We ran r2SCAN+rVV10 with HSE06 band edges on interstitial H in Ag2InAlTe4 [I-4] and found that its transition level above valence band (+1/-1) is 0.77 eV and its transition level below conduction band (+1/-1) is 0.75 eV.